DFT results

crystal & symmetry & system & theory & remark & result \\
\hline
a-Al$_{2}$O$_{3}$ (7.2 OH/nm²) & - & reaction O-H* + WCl5 → O-WCl4* + HCl, A = 1.11 nm², P = 10 Pa & transition-state theory on rev-vdW-DF2//r2SCAN+rVV10 & this method missed its lab check on sticking probabilities; a lower path may exist; one patch of a glass that a learned potential made; the slab has a lower form; with estimated vibrations & lg(k$_{rev}$/s⁻¹), T = 250 °C 6.2; base-10 logarithm of the reactive sticking coefficient, 250 °C 0.0 \\
gas-phase ligand-exchange reaction SiH(CH$_{3}$)$_{3}$ + Zn(C$_{2}$H$_{5}$)$_{2}$ → Si(CH$_{2}$CH$_{3}$)(CH$_{3}$)$_{3}$ + ZnH(C$_{2}$H$_{5}$) & - & - & PW6B95-D3(BJ)//ωB97X-D3(BJ) & not checked against measurements & Δ$_{r}$H(298 K) -25.2 kJ mol⁻¹ \\
Ga-Zn-O in the amorphous phase (Ga:Zn at. ratio 1:2) & - & O atom (bonded to 2 Ga and 1 Zn; 3.82 Å from the defect) at an O vacancy holding two H (charge +2; as one H on metal and a hydroxyl; the missing O was bonded to 2 Ga and 1 Zn; nearest metals Ga at 1.8 Å, Ga at 1.9 Å, Zn at 2.3 Å, Zn at 2.7 Å and Zn at 3.6 Å) & LAK on r2SCAN geometries & such values missed their lab check; a learned potential made the glass & ¹⁷O quadrupolar coupling constant C_Q 5.36 MHz \\
the reaction Al(N(CH3)2)F2* → Al(N(CH3)2)F* + F* on Al-terminated Al3Ti(110) & - & - & RPBE//rev-vdW-DF2 & this method puts whole depositions too far uphill & reaction energy with each species adsorbed separately 0.46 eV \\
the gas-phase dissociation Ta(O)H⁺ → TaO + H⁺ & - & - & ωB97M-V//ωB97X-D3(BJ) & not checked against measurements; a ground state's spin is unsure & dissociation energy D_0 8.17 eV \\
reaction NbI(g) + e⁻ → Nb⁺(g) + I⁻(g) + e⁻ & - & - & CCSD(T)//ωB97X-D3(BJ) & not checked against measurements; an atom's spin-orbit lowering may be too small & 0 K thermochemical limit for the reaction 6.98 eV \\
InGaZnO$_{4}$ (amorphous) & - & Zn atom (bonded to 5 O; 3.38 Å from the defect) at interstitial H (charge -1; as H on metal; nearest metals Ga at 1.7 Å, Zn at 1.7 Å, Zn at 2.8 Å, Ga at 3.1 Å and Zn at 3.2 Å) & HSE06 on r2SCAN geometries & such values missed their lab check; a learned potential made the glass; usually not the lowest form at this charge & ⁶⁷Zn NMR quadrupolar coupling parameter C_Q -8.4 MHz \\
Zn(C$_{2}$H$_{5}$)$_{2}$F* → Zn(C$_{2}$H$_{5}$)F* + C$_{2}$H$_{5}$* on Mo(110) & - & - & rev-vdW-DF2 & this method missed its lab check; a bond is so stretched that an adsorbate may be little more than its pieces; only an estimate, as no saddle converged & reaction barrier measured from the adsorbed reactant 0.12 eV \\
elementary step RuO(OH)(ads) + H(ads) → RuO(ads) + H$_{2}$O(ads) on CsCl-type RuSi(110) with Ru/Si termination & - & - & harmonic transition-state theory on RPBE//rev-vdW-DF2 & the saddle is only one stage's, and another may be higher; the barrier may be too low, as DFT didn't follow the whole path; DFT didn't follow the whole path & lg(k$_{f}$/s⁻¹) at 200 °C, site-normalised, unit coverages 0.0; lg(k$_{f}$/s⁻¹) at 300 °C, site-normalised, unit coverages 2.5; lg(k$_{f}$/s⁻¹) at 400 °C, site-normalised, unit coverages 4.2; log10 of the backward rate constant in site⁻¹ s⁻¹ at 300 °C and unit coverages 2.8 \\
aqueous [In(C4H13N3)(H2O)3]³⁺ & - & distorted octahedral, singlet, ligand bound by 3 amine N; ligand, in any protonation state: diethylenetriamine & ωB97M-V/SMD//B3LYP-D4 with no outer waters & - & IAO charge on In 1.59 e; intrinsic atomic orbital charge on the diethylenetriamine ligand 0.84 e; average IAO charge per water ligand 0.19 e; net atomic charge of the most positive H from IAO population analysis 0.447 e \\
free-standing (100) slab of antipolar orthorhombic (Pbca) ZrO$_{2}$ with 6 cation layers & - & top and bottom surfaces each with 1 NH$_{3}$ added per 27 Å², Miller indices of the 10.1 × 5.3 × 5.1 Å cell & HSE06 on r2SCAN+rVV10 geometries & not checked against measurements; sensitive to the arrangement of H; the k-mesh can miss a band edge & χ (bulk CBM, two-surface average) 1.02 eV \\
TiO$_{2}$ in the rutile structure with La on 1 of the Ti sites and F on 1 of the O sites in 16 formula units & - & minimum-energy configuration among those examined, no residual stress, sp. gr. Cm, rutile parent-cell axes (a ≤ b) & r2SCAN+rVV10 & not checked against measurements; the rutile cell is partly reconstructed; the rutile cell can't hold a distortion that may lower it; the cell is polar, so this may be a frozen ferroelectric's response; undoped rutile TiO2 comes out much too soft; includes local shifts around the defects & ionic polarization calculated from formal charges 10.9 μC/cm2 \\
gaseous [InF3]2 & - & name: indium trifluoride dimer & ωB97M-V//ωB97X-D3(BJ) & not checked against measurements; probably too low, as the hole spreads too widely & vertical IE 14.18 eV \\
Hf & P6$_{3}$/mmc, #194 & vacancy-mediated migration of Cu, replacing hafnium, with a hafnium-site vacancy as its partner & r²SCAN & this method missed its lab check on differences between solutes & intrinsic diffusion activation energy (equilibrium vacancies) 3.24 eV; activation energy for diffusion with a frozen-in vacancy concentration 0.72 eV \\
gas-phase dissociative electron attachment e⁻ + tBuCOOH → (CH3)3CCO2⁻ + H & - & parent molecule: pivalic acid & PBE0-D3(BJ)//ωB97X-D3(BJ) & not checked against measurements & 0 K thermochemical limit for the reaction 1.28 eV \\
interstitially incorporated La in amorphous LaAlO$_{3}$ & - & q = +3 e, Fermi level in mid-gap, arithmetic mean over the global-minimum sites of the cells & DD-PBE0 on r2SCAN geometries & not checked against measurements; a learned potential made the glass & E$_{sol}$ vs. isolated La atom -8.49 eV \\
sinoite (Si$_{2}$N$_{2}$O) & - & V$_\text{O}$ defect, spin state with total moment 0 μB for defect charge 0 and 1 μB for defect charge -1 & DD-r2SCAN & such values missed their lab check & vertical emission energy for radiative capture of an electron by the defect in charge state 0 0.34 eV; optical ionization energy (vertical) for electron detrapping from charge -1 2.55 eV; vertical photoluminescence energy for hole capture at charge -1 5.50 eV; optical ionization energy (vertical) for hole detrapping from charge 0 7.71 eV \\
ZnSe & F-43m, #216 & (110) antiphase boundary, electron-doped to 2×10²⁰ free carriers/cm³, after lateral sliding from ideal registry & HSE06 on r2SCAN geometries & not checked against measurements; the cell has little or no gap & fault energy per unit area 1941 mJ/m² \\
diamond (C) & - & Hf$_\text{i}$ migration, path: the lowest for long-range travel, charge 0 & r²SCAN & - & E$_{mig}$ 3.39 eV \\
polar orthorhombic (Pca21) ZrO2 with Ce on 12.5% of the cation sites & - & (001) film at 0% biaxial strain, one quasi-random Zr28Ce4O64 cell & r²SCAN & not checked against measurements & mean static relative permittivity at constant strain 28.8; static relative permittivity ε$_{r}$ along the film normal at constant strain 32.5; mean electronic dielectric constant 5.29; clamped static relative permittivity along a (long axis) 23.9; constant-strain static dielectric constant, b-axis component 30.1; ε$_{cc}$(0) at fixed strain, c being the polar axis 32.5 \\
TaN(100) (cubic, clean, distorted) & - & N atom (in H4NSi2; bonded to 2 Si, and to Ta of the surface) of reacted trisilylamine (split into SiH2 (on N and Ta), 3 × H (on Ta) and H4NSi2 (on N and Ta)), coverage 0.65 × 10¹⁴ cm⁻² & PBEsol ΔSCF on r2SCAN+rVV10 geometries & not checked against measurements; the thin slab distorts; the surface is metastable, as it has a lower form; the slab is probably too thin, so it may be 0.4 eV off; other products may be lower & ΔE$_{B}$(N 1s) relative to N bound to 3 Si in SiH$_{3}$(NSi$_{2}$H$_{6}$)(g), with the adsorbate-free work function φ added to the Fermi-referenced E$_{B}$ -3.29 eV \\
amorphous SiO2 with 4.1 OH per nm² & - & reaction O-H* + Hf(NEtMe)4 → O-Hf(NEtMe)3* + HNEtMe (Hf(NEtMe)4 = tetrakis(ethylmethylamido)hafnium) at a full inhibitor layer of trimethoxy(propyl)silane (bound by Si(nPr)(OMe)3 + H* → SiC5H13O2* + CH4O; 2.8 per nm²), less one molecule per cell,, 1.45 nm² cell, gas at 10 Pa & transition-state theory on r2SCAN+rVV10 & not checked against measurements; crowded by its periodic images; from a constrained structure, not a true saddle; one patch of a glass that a learned potential made; the slab has a lower form; with estimated vibrations & log10 of the site-normalized net reaction rate in s⁻¹ at 150 °C, with competing channels neglected 2.5; log10 of the site-normalized net reaction rate in s⁻¹ at 250 °C, with competing channels neglected 0.5; log10 of the site-normalized net reaction rate in s⁻¹ at 350 °C, with competing channels neglected -0.9 \\
outward diffusion of H at the ferromagnetic Co(0001) surface & - & from the preferred subsurface site in the top 2.15 Å to the preferred adsorption site, at 2.1 H atoms per nm², without tunneling & rev-vdW-DF2 + harmonic transition-state theory & - & log₁₀(k/s⁻¹) at 200 °C 10.9; log₁₀(k/s⁻¹) at 300 °C 11.3; log₁₀(k/s⁻¹) at 400 °C 11.6 \\
substitutional As atom in the topmost atomic layer of the stepped Ru(10-15) surface & - & - & RPBE on rescaled rev-vdW-DF2 geometries & the same calculation in rev-vdW-DF2 missed its lab check on pure metals & substitution energy E$_{sub}$ with AsH$_{3}$ gas minus 3/2 H$_{2}$ as the As reservoir and solid Ru as the Ru reservoir -2.61 eV; energy of segregation from the corresponding site 3.9 Å deep to this site (negative if favorable) -3.06 eV \\
CoSi & P2$_{1}$3, #198 & (201) surface plane, outer planes as cut: Co/Si/Si/Si at depths of 0.0/0.2/0.4/0.8 Å & r2SCAN+rVV10//rev-vdW-DF2 & not checked against measurements & surface formation energy (at mid-range chemical potentials) 2.73 J m⁻² \\
phosphosilicate glass (PSG) with P:Si = 1:8 (Si$_{32}$P$_{4}$O$_{74}$ model) & - & reaction P-O + NH3 → P-NH2 + H-O of one molecule with one P-O bond, in the pre-reaction complex at a representative 1.57 Å P–O bond, attacked P coordinated by 4 O, leaving O by 1 P and 1 Si at 134° to the bond & r2SCAN+rVV10 & the glass is a bond-switching model & net charge on the attacked P by Bader partitioning 3.76 e; Bader charge on the leaving O atom -1.59 e; Bader charge q of the N from the incoming molecule -1.19 e; atoms-in-molecules (AIM) net charge of the transferred hydrogen 0.39 e \\
gas-phase silylation Ru(CH3)Cp(CO)2 + SiH4 → Ru(SiH3)(CH3)(CO)2 + CpH & - & - & ωB97X-D3(BJ) & - & length of the newly formed Ru–Si bond in the first product 2.29 Å; Ru–Si Mayer bond order in the first product (new bond) 1.05; Hirshfeld atomic charge of ruthenium in product 1 0.33 e; new H–C bond length in the second product 1.11 Å; Mayer bond order of the new H-C bond in the second product 0.92 \\
gaseous Zr(OEt)⁺ & - & triplet, cation of: ethoxozirconium & B2GP-PLYP-D3(BJ)//ωB97X-D3(BJ) & the singlet is spin-contaminated, so the true gap is probably about twice this & ΔE$_{elec}$(singlet − triplet) 0.22 eV \\
a-Si$_{3}$N$_{4}$ with 4.3 NH$_{2}$/nm² and 4.3 NH/nm² & - & reaction N-H* + Hf(NMe2)4 → N-Hf(NMe2)3* + HNMe2 (Hf(NMe2)4 = tetrakis(dimethylamido)hafnium) at a full inhibitor layer of butyltrihydroxysilane (bound by Si(nBu)(OH)3 + NH2* → SiC4H11O3* + NH3; 3.4 per nm²), A = 1.16 nm², P = 10 Pa & transition-state theory on r2SCAN+rVV10 & not checked against measurements; from a constrained structure, not a true saddle; its edge-sharing tetrahedra may be unusually reactive; one patch of a glass that a learned potential made; the slab has a lower form; with estimated vibrations & lg(A/s⁻¹) for the forward reaction of the adsorbed reactant, T = 250 °C 8.6; log10 of the forward rate constant from the adsorbed state (s⁻¹) at 250 °C -55.9 \\
intermediate of the gas-phase reaction MoOF4 + Si(NH2)3 → MoF4 + Si(O)(NH2)3 & - & doublet, with both the old and the new bonds; second reactant: a molecular model of a K centre, which is a threefold Si with an unpaired electron; surface modeled: silicon nitride & r2SCAN-D4//ωB97X-D3(BJ) & not checked against measurements & H$_{rel}$ (298 K, separated reactants as zero) -255.5 kJ mol⁻¹ \\
ordinary Ga–O bond in the vicinity of the interface of amorphous Al$_{2}$O$_{3}$ on amorphous In$_{3}$GaZn$_{2}$O$_{8}$ & - & 0.4 Å into the amorphous Al2O3 from interface 1, total charge 0, reaction: Ga-O + HF → Ga-F + H-O & r2SCAN+rVV10 & one path at one site in one model; the end is hardly a minimum; not checked against measurements & ΔE$_{FS}$ vs. neutral site + HF(g) -0.01 eV \\
Rh(C$_{2}$H$_{4}$)$_{2}$(acac)(a) → Rh(C$_{2}$H$_{4}$)$_{2}$(a) + acac(a) on rhodium(211) & - & acac: acetylacetonate & r2SCAN+rVV10//rev-vdW-DF2 & this method puts whole depositions too far uphill; a pose with a barely broken bond is lower; the slab's lower magnetic state isn't used & reaction energy with each species adsorbed separately -1.46 eV \\